Simulation summary

Compound  Space group  System  Functional  Root-mean-square displacement of Ge along one axis at 298 K by r2SCAN [Å]
LaRu2Ge2 (lanthanum ruthenium germanide)  I4/mmm  element: Ge  r²SCAN, harmonic  0.07